{"compound": "GaN", "system": "O–Li defect pair (O_N–Li_Ga), charge -1", "method": "r²SCAN", "remark": "such values missed their lab check", "initial-state N 1s binding-energy shift from the perfect crystal (mean over 2 atoms 2.5 Å from the defect's centre) [eV]": -1.46, "initial-state N 1s binding-energy shift from the perfect crystal (one atom 2.6 Å from the defect's centre) [eV]": -1.48, "initial-state N 1s binding-energy shift from the perfect crystal (mean over 2 atoms 3.7 Å from the defect's centre) [eV]": -0.16, "initial-state N 1s binding-energy shift from the perfect crystal (mean over 2 atoms 4.0 Å from the defect's centre) [eV]": -0.17}
{"compound": "(111)-oriented CoSi2 with a bare surface ending in the atomic planes Si, Co, Si", "system": "C atom (bonded to H and 2 C, and to Si and Co of the surface) of intact adsorbed NiCp2, coverage 0.91 per nm²", "method": "r²SCAN ΔSCF on r²SCAN+rVV10 geometries", "remark": "its lab check passed, but had no case like this; partly dissociated, with a bond stretched by over 18%", "core-level C 1s binding energy (from the Fermi level, calibrated to one measured line) [eV]": 284.41}
{"compound": "second transition state in the aqueous cleavage of the Si-O bond of Si(OH)-O at a corner of the cube Si8O12, whose other corners bear H (a cluster model of SiO2) by HF", "system": "3 further explicit waters, etchant at 1 mol/L, associative path; at this point: Si-O breaks and 2 H transfers", "method": "ωB97M-V/SMD//B3LYP-D4", "Si-O Wiberg bond order (bond to the leaving group)": 0.36, "intrinsic atomic orbital charge on the central Si [e]": 1.93, "intrinsic atomic orbital charge on the leaving O [e]": -0.92}
{"compound": "insertion channel of the gas-phase GeH2 + GaF3 reaction leading to Ga(GeH2F)F2", "method": "PW6B95-D3(BJ)//ωB97X-D3(BJ)", "reaction enthalpy at 298 K [kJ/mol]": -190.2}